First-principles data

formula	space group	method	result
Ra3Cm2MoO9	P-3m1, no. 164	r2SCAN shifted to the HSE06 gap	RI (long-wavelength limit) 2.21; clamped-ion dielectric permittivity ε(∞) 4.87; 589 nm refractive index 2.35; double refraction at long wavelengths 0.001; double refraction for 589 nm light 0.005; photon energy at which the direct absorption coefficient reaches 1 μm⁻¹ 2.57 eV
SrAg2GeF8	P2/m, no. 10	r2SCAN shifted to the HSE06 gap	RI (long-wavelength limit) 1.54; clamped-ion dielectric permittivity ε(∞) 2.36; 589 nm refractive index 1.55; double refraction at long wavelengths 0.014; double refraction for 589 nm light 0.014; νd 62
CaHgGa2Cl8	R-3, no. 148	r2SCAN+rVV10 shifted to the HSE06 gap	RI (long-wavelength limit) 1.80; clamped-ion dielectric permittivity ε(∞) 3.25; 589 nm refractive index 1.84; double refraction at long wavelengths 0.025; double refraction for 589 nm light 0.028; νd 30
ZnGaAlTe2Se2	C2, no. 5	r2SCAN+rVV10 shifted to the HSE06 gap	RI (long-wavelength limit) 2.69; clamped-ion dielectric permittivity ε(∞) 7.22; 589 nm refractive index 2.96; double refraction at long wavelengths 0.082; double refraction for 589 nm light 0.178; photon energy at which the direct absorption coefficient reaches 1 μm⁻¹ 2.55 eV
Sr3Cu2Cd2Sb4	P-3m1, no. 164	r2SCAN+rVV10 shifted to the HSE06 gap	RI (long-wavelength limit) 3.43; clamped-ion dielectric permittivity ε(∞) 11.8; 589 nm refractive index 4.64; double refraction at long wavelengths 0.223; double refraction for 589 nm light 0.290; photon energy at which the direct absorption coefficient reaches 1 μm⁻¹ 1.49 eV
CsTl2BS3	P21/m	r2SCAN+rVV10 shifted to the HSE06 gap	RI (long-wavelength limit) 2.44; clamped-ion dielectric permittivity ε(∞) 5.93; 589 nm refractive index 2.65; double refraction at long wavelengths 0.320; double refraction for 589 nm light 0.477; photon energy at which the direct absorption coefficient reaches 1 μm⁻¹ 2.71 eV
Pb(IO3)2	Pbcn, no. 60	r2SCAN+rVV10 shifted to the HSE06 gap	RI (long-wavelength limit) 2.18; clamped-ion dielectric permittivity ε(∞) 4.74; 589 nm refractive index 2.25; double refraction at long wavelengths 0.042; double refraction for 589 nm light 0.051; νd 22
RbIn2Sn2Cl7	Imm2, no. 44	r2SCAN+rVV10 shifted to the HSE06 gap	RI (long-wavelength limit) 2.16; clamped-ion dielectric permittivity ε(∞) 4.67; 589 nm refractive index 2.41; double refraction at long wavelengths 0.048; double refraction for 589 nm light 0.053; photon energy at which the direct absorption coefficient reaches 1 μm⁻¹ 2.37 eV